Computed values

Mg4SSeTe2 in R3m, no. 160 by MACE-MPA-0 (machine-learned potential) => G_VRH 15.70 GPa, Hill Young's modulus E_H 42.26 GPa, C11 69.96 GPa, C12 34.58 GPa, C13 30.33 GPa, C33 81.69 GPa
Hf2Ti2CN3 in P4mm, no. 99 by PET-OMat-S (machine-learned potential) => G_VRH 157.7 GPa, Hill Young's modulus E_H 390.2 GPa, C11 485.2 GPa, C12 183.7 GPa, C13 119.5 GPa, C33 426.3 GPa
GaAs in Cmc21, no. 36 by PET-OMAD-S (machine-learned potential) => G_VRH 36.68 GPa, Hill Young's modulus E_H 92.62 GPa, VRH Poisson's ratio 0.263, longitudinal wave speed c_L in a polycrystal 4.642 km/s, transverse elastic wave velocity in the polycrystal 2.634 km/s, Debye characteristic temperature from elastic data 307.9 K [experiment: GaAs (F-43m): Young's modulus 119 GPa (single crystal), Poisson's ratio 0.24, longitudinal speed of sound 5.24 km/s, transverse speed of sound 3.35 km/s (300 K), Debye temperature 360 K (effective value at 300 K); GaAs (phase not stated): shear modulus 46.6 GPa (isotropic average)]
NbMo2In9 in Fmmm, no. 69 by PET-OMat-S (machine-learned potential) => G_VRH 34.38 GPa, Hill Young's modulus E_H 90.83 GPa, maximum zone-centre phonon frequency ω_max of the modelled cell 178.2 cm^-1, MoIn3–NbIn3 mixing energy (I4/mmm endmembers as reference) 0.985 meV per atom, VRH Poisson's ratio 0.321, longitudinal wave speed c_L in a polycrystal 3.866 km/s
MgZrSe2 in P63/mmc by SevenNet-l3i5 (machine-learned potential) => G_VRH 37.41 GPa, Hill Young's modulus E_H 97.32 GPa, C11 126.0 GPa, C12 59.77 GPa, C13 51.95 GPa, C33 154.2 GPa
Lu2OSeF2 in R-3m, no. 166 by SevenNet-l3i5 (machine-learned potential) => G_VRH 45.85 GPa, Hill Young's modulus E_H 121.5 GPa, C11 182.5 GPa, C12 106.3 GPa, C13 72.84 GPa, C33 173.7 GPa
Ni4InSn7 in P-43m by MACE-MPA-0 (machine-learned potential) => G_VRH 29.38 GPa, Hill Young's modulus E_H 77.87 GPa, maximum zone-centre phonon frequency ω_max of the modelled cell 180.6 cm^-1, NiSn2–NiIn2 mixing energy (Fm-3m endmembers as reference) -14.78 meV per atom, VRH Poisson's ratio 0.325, longitudinal wave speed c_L in a polycrystal 3.792 km/s
TaRuIrRh in Pmmm, no. 47 by PET-OMat-S (machine-learned potential) => G_VRH 153.2 GPa, Hill Young's modulus E_H 387.6 GPa, VRH Poisson's ratio 0.265, longitudinal wave speed c_L in a polycrystal 5.452 km/s, transverse elastic wave velocity in the polycrystal 3.083 km/s, Debye characteristic temperature from elastic data 415.2 K